First-principles data

formula & space group & system & theory & result \\
\hline
Ti2BN & R-3m & - & r2SCAN & bulk elastic modulus 230 GPa \\
rhombohedral Ba$_3$Ge$_2$Te$_6$ & R-3c & $\mathrm{H_{i}}$ & r2SCAN, against HSE06's band edges & donor level below the CBM 0.86 eV; acceptor transition level relative to the valence band maximum 1.06 eV; depth ΔE of the deepest defect level from the closer of E$_c$ and E$_v$ 0.86 eV; E$_f$(H_i⁺, E$_F$ = E$_{VBM}$) 0.71 eV \\